DFT results

Compound; Case; Method; Remark; Result
HfCp(NMe2)3 adsorbed on bare monoclinic HfO2(001); coverage 0.95 × 10¹⁴ cm⁻², molecular state; HSE06-D3//r2SCAN+rVV10; "not checked against measurements; partly dissociated, with a bond stretched by over 18%; the surface is metastable, as it has a lower form; a bond of the surface opens"; energy of adsorption, negative when adsorption is favorable -4.32 eV
SiHCl3 adsorbed on Si-terminated CoSi2(111) precovered with 0.7 iPr-dad per nm²; 1.49 nm² cell, iPr-dad: 1,4-diisopropyl-1,4-diazabutadiene; RPBE//rev-vdW-DF2; the same calculation in rev-vdW-DF2 missed its lab check on clean surfaces; E_ad (negative = bound) 0.16 eV
HCOOH adsorbed on Ir(111) precovered with 3.9 CO per nm²; 1.03 nm² cell; r2SCAN+rVV10//rev-vdW-DF2; the same calculation in rev-vdW-DF2 missed its lab check on clean surfaces; "E_ad (negative = bound) -0.93 eV; adsorption energy difference from the bare surface (positive if weaker) 0.03 eV"
HF adsorbed on (112)-oriented, Si-terminated tetragonal MoSi2 after prior adsorption of 16.9 F atoms/nm²; lateral cell area: 1.24 nm²; rev-vdW-DF2; "this method missed its lab check on clean surfaces; the surface itself rearranges; the layer has a lower arrangement that the search missed; may include a further rebuilding of the surface"; "E_ad (negative = bound) -0.24 eV; adsorption energy difference from the bare surface (positive if weaker) 0.02 eV"
CoCp2 adsorbed on bare AlN(10-10); coverage 1.08 × 10¹⁴ cm⁻², molecular state; r2SCAN+rVV10; "not checked against measurements; partly dissociated, with a bond stretched by over 18%; at best metastable, as a reacted form is lower in r2SCAN+rVV10"; energy of adsorption, negative when adsorption is favorable -1.97 eV
GeH4 adsorbed on fluorinated bixbyite In2O3(111) with 3.4 bridging F per nm²; coverage 0.56 × 10¹⁴ cm⁻², molecular state; HSE06-D3//r2SCAN+rVV10; "not checked against measurements; at best metastable, as a reacted form is lower in r2SCAN+rVV10"; energy of adsorption, negative when adsorption is favorable -0.55 eV
Al(CH3)3 on Al/Rh-terminated RhAl(110) in the presence of preadsorbed CH2CHCH2 (3.0 × 10¹⁴ cm⁻²); lateral cell area: 1.01 nm²; RPBE//rev-vdW-DF2; the same calculation in rev-vdW-DF2 missed its lab check on clean surfaces; "E_ad (negative = bound) 0.47 eV; adsorption energy difference from the bare surface (positive if weaker) 0.89 eV"
SiH(CH3)3 adsorbed on Ru(0001) precovered with 11.8 F per nm²; 1.02 nm² cell; optB88-vdW//rev-vdW-DF2; the same calculation in rev-vdW-DF2 missed its lab check on clean surfaces; E_ad (negative = bound) -1.03 eV
atomic Cl adsorbed on Si-terminated IrSi(011) (axes b < a < c) precovered with 5.1 F per nm²; 1.57 nm² cell; RPBE//rev-vdW-DF2; the same calculation in rev-vdW-DF2 missed its lab check on clean surfaces; "E_ad (negative = bound) -2.18 eV; adsorption energy difference from the bare surface (positive if weaker) 1.11 eV"
SiH3N(CH3)2 adsorbed on a silicon-terminated NbSi2(10-12) slab precovered with 6.5 bromine atoms per nm²; lateral cell area: 1.53 nm²; r2SCAN+rVV10//rev-vdW-DF2; "the same calculation in rev-vdW-DF2 missed its lab check on clean surfaces; the surface itself rearranges"; E_ad (negative = bound) -0.41 eV
SiH3CH3 on the CH3-modified NiSi2(111) slab (silicon termination, initial CH3 surface density 5.2 per nm²); lateral cell area: 1.15 nm²; rev-vdW-DF2; this method missed its lab check on clean surfaces; "E_ad (negative = bound) -0.27 eV; adsorption energy difference from the bare surface (positive if weaker) 0.00 eV"
CH3 adsorbed on Ni-terminated δ-Ni2Si(100) (axes b < a < c) precovered with 22.9 Ni per nm²; lateral cell area: 1.05 nm²; RPBE//rev-vdW-DF2; the same calculation in rev-vdW-DF2 missed its lab check on clean surfaces; "E_ad (negative = bound) -1.86 eV; adsorption energy difference from the bare surface (positive if weaker) -0.22 eV"
NH2 on graphite(0001); coverage 0.77 × 10¹⁴ cm⁻², molecular state; r2SCAN+rVV10; not checked against measurements; energy of adsorption, negative when adsorption is favorable -0.16 eV
CH2CHCCH adsorbed on Si/Ti-terminated Ti5Si3(0001); -; optB88-vdW//rev-vdW-DF2; "the same calculation in rev-vdW-DF2 missed its lab check; the program warned about an electronic state"; "E_ad (negative = bound) -4.54 eV; formation energy with CH4(g) and H2(g) as reference states 2.25 eV"
(2,4-dimethylpentadienyl)(ethylcyclopentadienyl)ruthenium adsorbed on bare θ-TaN(0001), ending in Ta; coverage 1.12 × 10¹⁴ cm⁻², molecular state; vdW-DF2; "the same calculation in r2SCAN+rVV10 missed its lab check; partly dissociated, with a bond stretched by over 18%; the surface is metastable, as it has a lower form; at best metastable, as a reacted form is lower in r2SCAN+rVV10"; energy of adsorption, negative when adsorption is favorable -2.67 eV
aniline adsorbed on α-cristobalite SiO2(101) with 4.9 Cl per nm²; coverage 0.61 × 10¹⁴ cm⁻², molecular state; r2SCAN+rVV10; not checked against measurements; energy of adsorption, negative when adsorption is favorable -0.42 eV
N2O adsorbed on Rh(111) precovered with 1.9 (Cp) per nm²; 1.57 nm² cell; RPBE//rev-vdW-DF2; the same calculation in rev-vdW-DF2 missed its lab check on clean surfaces; E_ad (negative = bound) 0.12 eV
MgCp2 adsorbed on GaN(0001), with NH2 on three in four of the top Ga atoms and NH3 on the rest; coverage 0.95 × 10¹⁴ cm⁻², molecular state; r2SCAN+rVV10; "not checked against measurements; the slab has an unscreened polarization field"; energy of adsorption, negative when adsorption is favorable -0.52 eV
GaMe3 adsorbed on Si(111), with one OH on each top Si atom; coverage 0.87 × 10¹⁴ cm⁻², molecular state; ωB97M-V//r2SCAN+rVV10; "not checked against measurements; an idealized termination"; energy of adsorption, negative when adsorption is favorable -0.73 eV
SiCl4 adsorbed on CsCl-type RuSi(110), Ru/Si termination, O precoverage 12.3 nm⁻²; lateral cell area: 0.97 nm²; optB88-vdW//rev-vdW-DF2; "the same calculation in rev-vdW-DF2 missed its lab check on clean surfaces; the surface itself rearranges; the layer rearranges into a lower form than its reference; an adsorbed state may be short-lived; the layer has a lower arrangement that the search missed; the search may have missed a lower arrangement of the layer; may include a further rebuilding of the surface"; "E_ad (negative = bound) -0.61 eV; adsorption energy difference from the bare surface (positive if weaker) -0.11 eV"
AlH2I surface species on a Ni2Al3(10-11) slab with aluminum termination; -; r2SCAN+rVV10//rev-vdW-DF2; the same calculation in rev-vdW-DF2 missed its lab check; "E_ad (negative = bound) -2.67 eV; formation energy relative to Al(s), HI(g) and H2(g) -2.65 eV"
Sc(N(CH3)2)3 adsorbed on Al/Sc-terminated Al3Sc(111) precovered with 10.3 H per nm²; 2.03 nm² cell; optB88-vdW//rev-vdW-DF2; "the same calculation in rev-vdW-DF2 missed its lab check on clean surfaces; the surface itself rearranges"; "E_ad (negative = bound) -2.49 eV; adsorption energy difference from the bare surface (positive if weaker) 0.44 eV"
CH4 adsorbed on bare Au(111); coverage 0.86 per nm², intact; rev-vdW-DF2; "the same calculation in r2SCAN+rVV10 missed its lab check; the real surface's reconstruction is left out"; energy of adsorption, negative when adsorption is favorable -0.13 eV
HCl adsorbed on a silicon-terminated TaSi2(10-12) slab precovered with 9.2 chlorine atoms per nm²; lateral cell area: 1.53 nm²; RPBE//rev-vdW-DF2; "the same calculation in rev-vdW-DF2 missed its lab check on clean surfaces; the surface itself rearranges; the layer has a lower arrangement that the search missed; may include a further rebuilding of the surface; the layer is metastable"; "E_ad (negative = bound) 0.04 eV; adsorption energy difference from the bare surface (positive if weaker) 0.03 eV"